According to an optimally tuned hybrid (PBE-based), orthorhombic Ba2Si5N8 [Pmn21, no. 31] has a tuned short-range Hartree–Fock exchange fraction of 24.1 % and a spatial spread of the Wannier orbital on which the hybrid functional is tuned of 2.05 Å².
At the an optimally tuned hybrid (PBE-based) level, trigonal SrCu2GeS4 [P3221, no. 154] shows a tuned short-range Hartree–Fock exchange fraction of 26.1 % and a spatial spread of the Wannier orbital on which the hybrid functional is tuned of 0.73 Å².
According to an optimally tuned hybrid (PBE-based), chalcopyrite CdSiAs2 [I-42d] has a tuned short-range Hartree–Fock exchange fraction of 25.4 % and a spatial spread of the Wannier orbital on which the hybrid functional is tuned of 3.61 Å².
According to an optimally tuned hybrid (PBE-based), tetragonal ZrOS has a tuned short-range Hartree–Fock exchange fraction of 22.2 % and a spatial spread of the Wannier orbital on which the hybrid functional is tuned of 2.45 Å².
At the an optimally tuned hybrid (PBE-based) level, orthorhombic CaCd2Se2S [Cmc21, no. 36] shows a tuned short-range Hartree–Fock exchange fraction of 36.6 % and a spatial spread of the Wannier orbital on which the hybrid functional is tuned of 2.52 Å².
According to an optimally tuned hybrid (PBE-based), BaY2S4 [Pnma] has a tuned short-range Hartree–Fock exchange fraction of 33.5 % and a spatial spread of the Wannier orbital on which the hybrid functional is tuned of 2.50 Å².
At the an optimally tuned hybrid (PBE-based) level, zinc blende Ge0.5Si0.5 [F-43m, no. 216] shows a tuned short-range Hartree–Fock exchange fraction of 22.3 % and a spatial spread of the Wannier orbital on which the hybrid functional is tuned of 4.33 Å².
At the an optimally tuned hybrid (PBE-based) level, monoclinic Cu2CdSiTeSe3 [Cm, no. 8] shows a tuned short-range Hartree–Fock exchange fraction of 27.2 % and a spatial spread of the Wannier orbital on which the hybrid functional is tuned of 0.71 Å².